Calculations on Sc2SbSe (R-3m, No. 166) with DFT (r2SCAN) yield a net magnetization of 0.0 μB/atom.